First-principles data

C replacing O, plus added H, near the interface of an amorphous SiO$_2$ layer on amorphous InGaZnO$_4$, a-SiO$_2$ side of interface 1, d = 1.2 Å / r²SCAN (remark: one site in one model; the passivant doesn't stay bonded at the defect; includes a wider rearrangement of the stack; an unsure charge correction; the same calculation in HSE06 missed its lab check) / transition level above valence band of amorphous InGaZnO4 (+7/+5) 0.11 eV / transition level above valence band of amorphous InGaZnO4 (+5/0) 1.42 eV
an O vacancy with added Se near the interface of amorphous Al2O3 on amorphous InGaZnO4, 0.2 Å into the amorphous InGaZnO4 from interface 1 / TASK (remark: one site in one model; a metastable level in HSE06; includes a wider rearrangement of the stack; the same calculation in HSE06 missed its lab check) / transition level above valence band of amorphous InGaZnO4 (+1/0) 1.17 eV
substitutional tungsten (W_Ga) near the interface in an amorphous HfO$_2$-on-InGaZnO$_4$ stack, both layers amorphous, a-InGaZnO$_4$ side of interface 1, d = 1.4 Å / HSE06 (remark: one site in one model; one charge is only metastable; includes a wider rearrangement of the stack) / transition level above valence band of amorphous InGaZnO4 (+2/+1) 4.23 eV / transition level above valence band of amorphous InGaZnO4 (+2/0) 3.92 eV